## surface decomposition of SiH$_{2}$Cl* to SiHCl* + H* on the Si termination of tetragonal-phase MoSi$_{2}$(112)
r²SCAN+rVV10//rev-vdW-DF2 results
remark: the same calculation in rev-vdW-DF2 missed its lab check; no saddle, as the path falls straight to the products
barrier along the proposed path, relative to the adsorbed reactant: 0.35 eV

## reaction Al(Me-amd)(CH3)2* → Al(Me-amd)(CH3)* + CH3* on Al-terminated θ-CuAl2(001), Me-amd: N,N'-dimethylacetamidinate
RPBE//rev-vdW-DF2 results
remark: no saddle, as the path falls straight to the products
barrier along the proposed path, relative to the adsorbed reactant: 0.46 eV
peak energy of the proposed reaction pathway with respect to the gaseous reactant: 0.46 eV

## reaction Ru(EtCp)* → Ru* + (EtCp)* on Al-terminated RuAl(100)
RPBE//rev-vdW-DF2 results
remark: no saddle, and the path may rise further
barrier along the proposed path, relative to the adsorbed reactant: 1.68 eV

## the reaction Al(CH3)2Cl* → Al(CH3)2* + Cl* on Mo(321)
optB88-vdW//rev-vdW-DF2 results
remark: the same calculation in rev-vdW-DF2 missed its lab check; it probably has a faster way to split; no saddle, as the path falls straight to the products; the top lies below the separated reactants or products
barrier along the proposed path, relative to the adsorbed reactant: -0.07 eV
peak energy of the proposed reaction pathway with respect to the gaseous reactant: -2.72 eV

## reaction Ti(CH3CH(CH3)O)3(NH2)* → Ti(CH3CH(CH3)OH)(CH3CH(CH3)O)2(NH)* on N/Ti-terminated TiN(100)
r²SCAN+rVV10//rev-vdW-DF2 results
remark: the same calculation in rev-vdW-DF2 missed its lab check; no saddle, and the path may rise further; the top lies below the separated reactants or products
barrier along the proposed path, relative to the adsorbed reactant: 1.74 eV

## bond cleavage in TaH$_{2}$* yielding TaH* + H* on ε-TaN(10$\bar{1}$1) terminated by N atoms
r²SCAN+rVV10//rev-vdW-DF2 results
remark: the same calculation in rev-vdW-DF2 missed its lab check; no saddle, as the path falls straight to the products
barrier along the proposed path, relative to the adsorbed reactant: 0.54 eV

## reaction Al(CH3CH(CH2)CH3)2(EtCp)* → Al(CH3CH(CH2)CH3)2* + (EtCp)* on Al/Ir-terminated IrAl(110)
optB88-vdW//rev-vdW-DF2 results
remark: the same calculation in rev-vdW-DF2 missed its lab check; no saddle was found on the path
barrier along the proposed path, relative to the adsorbed reactant: 0.34 eV
peak energy of the proposed reaction pathway with respect to the gaseous reactant: -2.77 eV

## surface reaction SiCl2CH2CHCH2* → SiClCH2CHCH2* + Cl* on the Si-terminated MnP-type RhSi(011) surface (axes b < a < c)
r²SCAN+rVV10//rev-vdW-DF2 results
remark: the same calculation in rev-vdW-DF2 missed its lab check; no saddle, as the path falls straight to the products
barrier along the proposed path, relative to the adsorbed reactant: 0.07 eV

## the reaction AlCl3* → AlCl2* + Cl* on Ru(0001)
optB88-vdW//rev-vdW-DF2 results
remark: the same calculation in rev-vdW-DF2 missed its lab check; it probably has a faster way to split; no saddle, as the path falls straight to the products; the top lies below the separated reactants or products
barrier along the proposed path, relative to the adsorbed reactant: -0.04 eV
peak energy of the proposed reaction pathway with respect to the gaseous reactant: -2.34 eV

## elementary step Al(CH$_{3}$)ClI* + * → Al(CH$_{3}$)I* + Cl* on Al$_{3}$Ta(110) with Al termination
rev-vdW-DF2 results
remark: this method missed its lab check; no saddle was found on the path; the top lies below the separated reactants or products
barrier along the proposed path, relative to the adsorbed reactant: 0.36 eV
peak energy of the proposed reaction pathway with respect to the gaseous reactant: -1.74 eV

## the reaction Co(tmeda)* → Co* + tmeda* on Al/Co-terminated CoAl(110), tmeda: tetramethylethylenediamine
RPBE//rev-vdW-DF2 results
remark: may include the slab's own magnetism; the program warned about an electronic state; no saddle was found on the path
barrier along the proposed path, relative to the adsorbed reactant: 1.54 eV

## the reaction Al(C2H5)(Cp)* → Al(C2H5)* + (Cp)* on Al/Ni-terminated NiAl(110)
rev-vdW-DF2 results
remark: this method missed its lab check; no saddle was found on the path
barrier along the proposed path, relative to the adsorbed reactant: 0.24 eV

## IrH(PF$_{3}$)$_{4}$(a) → Ir(PF$_{3}$)$_{4}$(a) + H(a) on the Ir(111) facet
r²SCAN+rVV10//rev-vdW-DF2 results
remark: the same calculation in rev-vdW-DF2 missed its lab check; no saddle, as the path falls straight to the products; further bonds break past the saddle; the top lies below the separated reactants or products
barrier along the proposed path, relative to the adsorbed reactant: -0.13 eV
peak energy of the proposed reaction pathway with respect to the gaseous reactant: -1.10 eV

## the reaction Ru(Me-amd)2(CO)2* → Ru(Me-amd)2(CO)* + CO* on Ru/Si-terminated CsCl-type RuSi(110), Me-amd: N,N'-dimethylacetamidinate
rev-vdW-DF2 results
remark: this method missed its lab check; no saddle, as the path falls straight to the products; the top lies below the separated reactants or products
barrier along the proposed path, relative to the adsorbed reactant: -0.08 eV
peak energy of the proposed reaction pathway with respect to the gaseous reactant: -1.06 eV

## the reaction SiH3OH* → SiH2OH* + H* on Si-terminated Mo3Si(110)
r²SCAN+rVV10//rev-vdW-DF2 results
remark: the same calculation in rev-vdW-DF2 missed its lab check; no saddle was found on the path
barrier along the proposed path, relative to the adsorbed reactant: 0.24 eV
peak energy of the proposed reaction pathway with respect to the gaseous reactant: -1.48 eV

## SiH transfer from adsorbed cyclo[C(CH$_{2}$CH$_{3}$)(SiH)CHCHCHCH] to the Si-terminated IrSi(011) surface (axes b < a < c) to leave adsorbed EtCp
r²SCAN+rVV10//rev-vdW-DF2 results
remark: the same calculation in rev-vdW-DF2 missed its lab check; no saddle, as the path falls straight to the products
barrier along the proposed path, relative to the adsorbed reactant: 0.45 eV

## decomposition of adsorbed MoN(CO)$_{3}$ to adsorbed MoN(CO)$_{2}$ and CO over the Mo/N-terminated (001) surface of β-Mo$_{2}$N
RPBE//rev-vdW-DF2 results
remark: no saddle, and the path may rise further
barrier along the proposed path, relative to the adsorbed reactant: 0.47 eV

## the reaction Co(CO)3(NO)* → Co(CO)2(NO)* + CO* on Co(0001)
optB88-vdW//rev-vdW-DF2 results
remark: the same calculation in rev-vdW-DF2 missed its lab check; a ligand is bound by another atom than usual; it probably has a faster way to split; no saddle, as the path falls straight to the products
barrier along the proposed path, relative to the adsorbed reactant: 0.22 eV

## reaction Si2H6* → SiH3SiH2* + H* on Ni/Si-terminated NiSi(111) precovered with 1.9 acac per nm², 1.54 nm² cell, acac: acetylacetonate
RPBE//rev-vdW-DF2 results
remark: getting through the layer probably has a higher barrier; no saddle, as the path falls straight to the products; the reactant is unbound in this method, so this means little
barrier along the proposed path, relative to the adsorbed reactant: 0.42 eV

## Al(CH$_{3}$)$_{2}$BrCl(ads) → Al(CH$_{3}$)$_{2}$Br(ads) + Cl(ads) on Al-terminated γ-TiAl(110)
rev-vdW-DF2 results
remark: this method missed its lab check; no saddle, as the path falls straight to the products
barrier along the proposed path, relative to the adsorbed reactant: 0.53 eV

## SiHI$_{3}$(a) → SiI$_{3}$(a) + H(a) on the Cu(111) facet
r²SCAN+rVV10//rev-vdW-DF2 results
remark: the same calculation in rev-vdW-DF2 missed its lab check; it probably has a faster way to split; no saddle was found on the path; further bonds break past the saddle
barrier along the proposed path, relative to the adsorbed reactant: 0.25 eV
peak energy of the proposed reaction pathway with respect to the gaseous reactant: -0.90 eV

## SiBrI$_{3}$* dissociation to SiI$_{3}$* + Br* over Si-terminated TiSi(210) (lattice constants b < c < a)
RPBE//rev-vdW-DF2 results
remark: an adsorbate has partly split; it probably has a faster way to split; no saddle was found on the path
barrier along the proposed path, relative to the adsorbed reactant: 0.22 eV

## CH$_{3}$CCH* ⟶ CH$_{2}$CCH* + H* at the Si-terminated (011) facet of PtSi (lattice constants b < a < c)
RPBE//rev-vdW-DF2 results
remark: no saddle, as the path falls straight to the products
barrier along the proposed path, relative to the adsorbed reactant: 1.47 eV
peak energy of the proposed reaction pathway with respect to the gaseous reactant: -0.22 eV

## O atom transfer from adsorbed HCO to the Si-terminated C54-TiSi$_{2}$(111) surface, leaving CH*
optB88-vdW//rev-vdW-DF2 results
remark: the same calculation in rev-vdW-DF2 missed its lab check; the surface itself rearranges; no saddle, as the path falls straight to the products
barrier along the proposed path, relative to the adsorbed reactant: 0.44 eV

## the reaction SiIN(C(CH3)(NCH(CH3)2))(CH(CH3)2)* → iPr-amd* + SiI* on Co/Si-terminated CoSi(100), iPr-amd: N,N'-diisopropylacetamidinate
rev-vdW-DF2 results
remark: this method missed its lab check; no saddle, as the path falls straight to the products
barrier along the proposed path, relative to the adsorbed reactant: 0.08 eV

## dissociation of SiHOCH(CH$_{2}$N(CH$_{3}$)$_{2}$)(CH$_{3}$)* into SiOCH(CH$_{2}$N(CH$_{3}$)$_{2}$)(CH$_{3}$)* and H* on Ni-terminated δ-Ni$_{2}$Si(100) (cell axes b < a < c)
rev-vdW-DF2 results
remark: this method missed its lab check; no saddle, as the path falls straight to the products
barrier along the proposed path, relative to the adsorbed reactant: 0.25 eV

## elementary step MoOCl* + * → MoO* + Cl* on Mo$_{5}$Si$_{3}$(110) with Si termination
optB88-vdW//rev-vdW-DF2 results
remark: the same calculation in rev-vdW-DF2 missed its lab check; no saddle, and the path may rise further
barrier along the proposed path, relative to the adsorbed reactant: 0.17 eV

## the reaction Rh(CH3C(CH2)CH3)Cl2* → RhCl2* + CH3C(CH2)CH3* on Al/Rh-terminated RhAl(110)
optB88-vdW//rev-vdW-DF2 results
remark: the same calculation in rev-vdW-DF2 missed its lab check; no saddle, as the path falls straight to the products
barrier along the proposed path, relative to the adsorbed reactant: 0.34 eV

## reaction SiI3* → SiI2* + I* on Si-terminated ZrSi2(021) (axes c < a < b)
r²SCAN+rVV10//rev-vdW-DF2 results
remark: the same calculation in rev-vdW-DF2 missed its lab check; no saddle, as the path falls straight to the products; the top lies below the separated reactants or products
barrier along the proposed path, relative to the adsorbed reactant: -0.02 eV

## surface decomposition of SiHF$_{2}$* to SiHF* + F* on the Si termination of tetragonal-phase WSi$_{2}$(112)
RPBE//rev-vdW-DF2 results
remark: the surface itself rearranges; no saddle, as the path falls straight to the products
barrier along the proposed path, relative to the adsorbed reactant: 0.56 eV

## the reaction AlH2(Me-amd)* → AlH(Me-amd)* + H* on Rh(111), Me-amd: N,N'-dimethylacetamidinate
rev-vdW-DF2 results
remark: this method missed its lab check; a bond is so stretched that an adsorbate may be little more than its pieces; the path may not begin at the reactant's pose; no saddle was found on the path
barrier along the proposed path, relative to the adsorbed reactant: 0.00 eV

## splitting of Al(CH$_{3}$)$_{2}$* into Al(CH$_{3}$)* and CH$_{3}$* on the Al$_{3}$Ti(110) surface with aluminum as the outermost layer
optB88-vdW//rev-vdW-DF2 results
remark: the same calculation in rev-vdW-DF2 missed its lab check; no saddle, as the path falls straight to the products; the top lies below the separated reactants or products
barrier along the proposed path, relative to the adsorbed reactant: 0.05 eV